Ti2Ga (space group I4/mmm), W substituting for Ti, 1 in 18 / r²SCAN / N(E) within ~0.4 eV of E<sub>F</sub> 0.733 states/eV per atom